Calculated properties

AlSe, sheet; PET-MAD-S 1.6 (machine-learned potential); mean in-plane Young's modulus of the sheet 76.17 N/m
HfWO₄(010) (space group Cmmm), 14.0 Å thick film; PBE; density of states within about 0.2 eV of the Fermi level 0.688 states/eV per atom
SnGe₁₁ (space group P3m1), B-for-Ge substitution (B_{Ge}) (site 10 of 11), sublattice concentration 1/44; PBE (remark: doubtful); substitution energy 1.3 eV
NaLiSe₂ (space group P3m1); PET-OMat-S (machine-learned potential); highest zone-centre vibration of the computed cell 248.0 cm⁻¹
HgZnS2 (space group R3m); AM05; formation energy -0.5 eV per atom
Mo₃WSi₈(010) (space group Immm), 11.8 Å thick film; PBEsol; density of states within about 0.2 eV of the Fermi level 0.408 states/eV per atom
FeB-type TiB(001), 6.8 Å thick film; PBE; mean distance to the nearest neighbour 2.013 Å; distance between the film's outermost nuclei 5.719 Å; shortest distance between two atoms 1.728 Å
InAl₂SbAs₂ (space group Imm2); HSE06; calculated smallest direct gap 1.236 eV
CuAu-ordered GaAlAs₂ (space group P-4m2); PBEsol; highest zone-centre vibration of the computed cell 368.1 cm⁻¹
Sr₂HfZrO₆ (space group I4/m), Cl-for-O substitution (Cl_{O}) (6-fold site), sublattice concentration 1/24; PBEsol; lattice constant a 5.724 Å; lattice constant c 8.524 Å; mean distance from the doped site to its 2 nearest neighbours 2.432 Å; change in volume per atom 2.675 %
CuIn₄(110) (space group Ccce), 10.9 Å thick film; PET-MAD-S 1.6 (machine-learned potential); surface energy 0.6 J/m²
CoPtSi₂ (space group P2₁); MACE-MPA-0 (machine-learned potential); volume 13 Å³ per atom
Pt₂S₂SeTe (space group Pm), neutral interstitial Se (Seᵢ), cell size N_atoms = 24; PBE+D3(BJ); largest shift of a host atom 0.623 Å
TiSiO₄ (space group F-43m); PBEsol (remark: doubtful); hole mass (harmonic mean over directions) 1.630 m_e
Al₂In₂P₂AsSb (space group Pmm2); PET-MAD-S 1.6+D3(BJ) (machine-learned potential); bulk modulus 64 GPa
GeSi₇ (space group Pm), Bi-for-Ge substitution (Bi_{Ge}), sublattice concentration 1/4; PET-OMAD-S (machine-learned potential); substitution energy 1.4 eV